Computed values

1. La4Ca3, (101)-oriented slab, about 11 Å thick ({771} on the underlying cubic axes): r2SCAN meta-GGA density of states within about 0.2 eV of the Fermi level 1.304 states/eV per atom
2. MgTaN2 (I41/amd), (101) surface, 11.5 Å film: r2SCAN meta-GGA density of states within about 0.2 eV of the Fermi level 0.249 states/eV per atom
3. Co2HfSc(1 1 0) (#123), 6.6 Å film: HISS (remark: doubtful) density of states within about 0.2 eV of the Fermi level 0.292 states/eV per atom
4. NiGeP3 (Cc), (010) surface, 10.6 Å film: HSE06 hybrid DFT density of states within about 0.2 eV of the Fermi level 0.164 states/eV per atom
5. Al2Ga2Ca(1 0 0) (#129), 4.3 Å film: DFT (PBEsol) (remark: doubtful) density of states within about 0.2 eV of the Fermi level 0.383 states/eV per atom
6. AlIrTcTa(1 1 0) (#216), 13.1 Å film: DFT-LDA density of states within about 0.2 eV of the Fermi level 0.437 states/eV per atom
7. BiMg5(10-10) (#155), 6.4 Å film: DFT (PBEsol) (remark: doubtful) density of states within about 0.2 eV of the Fermi level 0.404 states/eV per atom
8. Ni8Te (#139): DFT-LDA density of states within about 0.2 eV of the Fermi level 1.609 states/eV per atom, spin polarisation near the Fermi level -27.11 %, largest spin moment on one atom 0.201 μB
9. Ga3Pt2Sc3, (10-10)-oriented slab, about 12 Å thick (on the ordered crystal's own axes), with Ir for the outermost Pt: BEEF-vdW density of states within about 0.2 eV of the Fermi level 0.586 states/eV per atom
10. LaRhGa (P4/nmm), (100) surface, 10.7 Å film: HSE06 hybrid DFT density of states within about 0.2 eV of the Fermi level 0.636 states/eV per atom
11. ε-SnAg3(1 0 0), 4.8 Å film: DFT (PBEsol) density of states within about 0.2 eV of the Fermi level 0.466 states/eV per atom
12. Zr4PtCu (I422), (100) surface, 6.6 Å film: HSE06 hybrid DFT density of states within about 0.2 eV of the Fermi level 0.978 states/eV per atom
13. InCu3 (#194): WC density of states within about 0.2 eV of the Fermi level 0.324 states/eV per atom
14. Mn5Nb4Zr (#123): HSE06 hybrid DFT density of states within about 0.2 eV of the Fermi level 0.237 states/eV per atom
15. C40 TaSi2 (#181): DFT-LDA density of states within about 0.2 eV of the Fermi level 0.330 states/eV per atom
16. InCoTi2(1 1 0) (#12), 9.0 Å film: BEEF-vdW density of states within about 0.2 eV of the Fermi level 0.944 states/eV per atom
17. Al3ZnCo2 (#123): HSE06 hybrid DFT density of states within about 0.2 eV of the Fermi level 0.196 states/eV per atom, spin polarisation near the Fermi level 6.17 %, largest spin moment on one atom 1.015 μB
18. CuMg5(10-10) (#189), 9.2 Å film: HSE06 hybrid DFT density of states within about 0.2 eV of the Fermi level 0.357 states/eV per atom
19. AlY3Se2, (001)-oriented slab, about 13 Å thick (on the ordered crystal's own axes), with Lu for the outermost Y: optPBE-vdW density of states within about 0.2 eV of the Fermi level 0.247 states/eV per atom
20. In2Te(0 1 0) (#63), 6.5 Å film: r2SCAN+SOC density of states within about 0.2 eV of the Fermi level 0.343 states/eV per atom
21. TaMn2Si (Fm-3m), (110) surface, 4.1 Å film: DFT (PBEsol) density of states within about 0.2 eV of the Fermi level 0.809 states/eV per atom, spin polarisation near the Fermi level -33.57 %, largest spin moment on one atom 1.657 μB
22. Sn3Pd2RhYLa2 (#38): BEEF-vdW density of states within about 0.2 eV of the Fermi level 0.485 states/eV per atom
23. AlZr2N(11-20) (#166), 6.4 Å film: optB88-vdW density of states within about 0.2 eV of the Fermi level 0.616 states/eV per atom
24. Zr7Sc (#71): N12 density of states within about 0.2 eV of the Fermi level 0.839 states/eV per atom
25. Cu2BSe3(1 0 0) (#36), 11.0 Å film: BEEF-vdW density of states within about 0.2 eV of the Fermi level 0.630 states/eV per atom
26. FeSc2Mg(1 1 0) (#123), 11.0 Å film: HSEsol density of states within about 0.2 eV of the Fermi level 0.523 states/eV per atom
27. NiAl4 (I4/mmm), (110) surface, 5.9 Å film: HISS (remark: doubtful) density of states within about 0.2 eV of the Fermi level 0.366 states/eV per atom
28. Co3Ti(10-10) (#194), 10.9 Å film: r2SCAN meta-GGA (remark: doubtful) density of states within about 0.2 eV of the Fermi level 0.887 states/eV per atom, spin polarisation near the Fermi level -59.59 %, largest spin moment on one atom 1.788 μB
29. AlTaB (#63): DFT (PBEsol) density of states within about 0.2 eV of the Fermi level 0.344 states/eV per atom
30. Fe2MoV(1 1 0) (#123), 7.7 Å film: DFT (PBEsol) density of states within about 0.2 eV of the Fermi level 1.121 states/eV per atom
31. Ni2SrSi2 (#139): HISS density of states within about 0.2 eV of the Fermi level 0.426 states/eV per atom
32. Al2Pt8Rh(1 0 0) (#12), 13.3 Å film: HLE17 density of states within about 0.2 eV of the Fermi level 0.991 states/eV per atom